formula; symmetry; case; functional; remark; formation energy [eV]
AlAs6GaIn4; Pm; neutral Al_i, relative to the pure elements, supercell of 24 atoms; r2SCAN+D4; doubtful: it includes the strain energy of another functional's geometry; 2.22
AgAl5Cu2; Cm; neutral Vac_Cu (next to 7 Al and 5 Cu), relative to the pure elements, supercell of 24 atoms; DFT (PBEsol); -; 1.00
CdGa2Se2Te2; P1; neutral Vac_Ga (site 2 of 2), relative to the pure elements, supercell of 35 atoms; SOGGA; doubtful: it includes the strain energy of another functional's geometry; 2.95
Al3TaTi2; Cmmm; neutral Vac_Ti, relative to the pure elements, supercell of 36 atoms; DFT (PBEsol); -; 2.35
BS4SrY; P21/m; neutral Vac_B, relative to the pure elements, supercell of 28 atoms; HSE06 hybrid DFT; doubtful: it includes the strain energy of another functional's geometry; 4.06
Se3SiY4; I4/mmm; neutral Vac_Si, relative to the pure elements, supercell of 32 atoms; r2SCAN meta-GGA; -; 2.87
AlSb4SnZr10; C2; neutral Zr_Sb, relative to the pure elements, supercell of 32 atoms; r2SCAN meta-GGA; -; 2.99
Sb8Te3; C2/m; neutral N_i, 33-atom supercell, Sb-rich conditions; HSE06+D3(BJ); doubtful: it includes the strain energy of another functional's geometry; 2.62
MnPt5P; P4/mmm; neutral P interstitial, 28-atom cell, from the pure elements; vdW-DF2; doubtful: it includes the strain energy of another functional's geometry; 4.33
CaPd5Si2Y; P4/mmm; neutral Vac_Si, relative to the pure elements, supercell of 36 atoms; HSE06 hybrid DFT; doubtful: it includes the strain energy of another functional's geometry; 2.33
Sn4S3Se3Te2; Pm; neutral Sn-on-Te antisite (site 2 of 2), 24-atom cell, from the pure elements; MACE-MPA-0 (machine-learned potential); doubtful: it includes the strain energy of another functional's geometry; 0.28
Ca3PtSr; Pm-3m; neutral Sr_Ca, relative to the pure elements, supercell of 40 atoms; PET-MAD-S 1.6 (machine-learned potential); -; 0.14